{"compound": "L10 NiFe", "space_group": "P4/mmm", "system": "(110) surface, 10.5 Å film", "method": "GGA-PBEsol", "DOS within ~0.2 eV of EF [states/eV per atom]": 0.886, "spin polarisation near the Fermi level [%]": -57.72, "maximum site-projected spin moment [μB]": 2.911}
{"compound": "TaOs2Al", "space_group": "Fm-3m", "system": "(110) surface, 8.7 Å film", "method": "GGA-PBE", "DOS within ~0.2 eV of EF [states/eV per atom]": 0.594}
{"compound": "fcc cobalt metal", "system": "(110) surface, d_slab = 4.9 Å", "method": "GGA-PBE", "DOS within ~0.2 eV of EF [states/eV per atom]": 1.185, "spin polarisation near the Fermi level [%]": -72.88, "maximum site-projected spin moment [μB]": 1.836}
{"compound": "monoclinic S3 Se1 Sn1 Ta1", "space_group": "#6", "method": "PBE+D3(BJ)", "DOS within ~0.2 eV of EF [states/eV per atom]": 0.394}
{"compound": "L10 iron platinum", "space_group": "#123", "system": "(101) surface, d_slab = 4.4 Å", "method": "GGA-PBEsol", "DOS within ~0.2 eV of EF [states/eV per atom]": 0.987, "spin polarisation near the Fermi level [%]": -61.02, "maximum site-projected spin moment [μB]": 3.124}
{"compound": "tetragonal Al1 Co1 Rh1 Ti1", "space_group": "#99", "method": "r²SCAN", "DOS within ~0.2 eV of EF [states/eV per atom]": 0.591, "mean Fermi speed [10⁵ m/s]": 2.655}
{"compound": "tetragonal Ge1 Mo1 Si1", "space_group": "#107", "system": "(110) surface, d_slab = 4.6 Å", "method": "optB88-vdW", "DOS within ~0.2 eV of EF [states/eV per atom]": 0.710}
{"compound": "B27-titanium monoboride", "method": "GGA-PBEsol", "DOS within ~0.2 eV of EF [states/eV per atom]": 0.496}
{"compound": "monoclinic Mo2 S8 Ta1 W1", "space_group": "#8", "system": "sheet, 2-layer-thick film", "method": "rev-vdW-DF2", "DOS within ~0.2 eV of EF [states/eV per atom]": 0.312}
{"compound": "rhombohedral Rh1 Ru1", "space_group": "#166", "system": "(11-20) surface, d_slab = 8.1 Å", "method": "r²SCAN", "DOS within ~0.2 eV of EF [states/eV per atom]": 1.429}
{"compound": "SnSi2CGe2", "space_group": "Imm2", "method": "GGA-PBE", "DOS within ~0.2 eV of EF [states/eV per atom]": 0.230}
{"compound": "tetragonal C2 Ta1 Ti1", "space_group": "#123", "system": "(110) surface, d_slab = 4.4 Å", "method": "DFT-LDA", "DOS within ~0.2 eV of EF [states/eV per atom]": 0.381}